Calculated properties

B₂AsSb (space group R3m, No. 160), using the B₂PSb cell parameters | DFT (r2SCAN) | directionally averaged hole effective mass (harmonic mean): 0.218 m_0